DFT results

Formula  Space group  Theory  Remark  Result
MnSb3(PO4)6  P1  r²SCAN+U and HSE06  signs depend on the cell's orientation  piezoelectric constant d11 -1.7 pC/N; piezoelectric constant d12 1.4 pC/N; piezoelectric constant d13 0.1 pC/N; piezoelectric constant d14 2.8 pC/N; piezoelectric constant d15 4.5 pC/N; piezoelectric constant d16 2.8 pC/N
MgSc2MoO6 (magnesium scandium molybdenum oxide)  P1  r²SCAN+U and HSE06  signs depend on the cell's orientation  piezoelectric constant d11 -0.3 pC/N; piezoelectric constant d12 1.3 pC/N; piezoelectric constant d13 -0.4 pC/N; piezoelectric constant d14 2.6 pC/N; piezoelectric constant d15 0.1 pC/N; piezoelectric constant d16 0.1 pC/N
SrLa3MgAlO8  Amm2  r2SCAN meta-GGA  signs depend on the cell's orientation  piezoelectric constant d15 1.5 pC/N; piezoelectric constant d24 5.1 pC/N; piezoelectric constant d31 0.1 pC/N; piezoelectric constant d32 2.5 pC/N; piezoelectric constant d33 -1.5 pC/N
YAl7N8  Cm  r2SCAN meta-GGA  signs depend on the cell's orientation  piezoelectric constant d11 8.2 pC/N; piezoelectric constant d12 -3.8 pC/N; piezoelectric constant d13 -3.4 pC/N; piezoelectric constant d15 1.5 pC/N; piezoelectric constant d24 3.9 pC/N; piezoelectric constant d26 -4.5 pC/N